Computed values

r²SCAN gives PdNiFe [No. 107] an interband ε2 averaged over 800–2500 nm of 37.
r²SCAN predicts that AlGaIr2Ca2 [No. 72] has an interband ε2 averaged over 800–2500 nm of 35.
r2SCAN+rVV10 gives Ba2AgAu3Sb4 [P-4m2] an interband ε2 averaged over 800–2500 nm of 18.
r²SCAN gives SnAgLu [No. 186] an interband ε2 averaged over 800–2500 nm of 12.